Calculated properties

clean Si(001) 2×1 surface, four-dimer cell, reaction PH3(g) → PH2* + H* (dissociative adsorption) at the two atoms of one dimer (bare Si and bare Si), in-plane supercell area 1.18 nm² by r2SCAN+rVV10 => r(P-Si), bond formed, in the product geometry 2.27 angstrom, r(H-Si), bond formed, in the product geometry 1.49 angstrom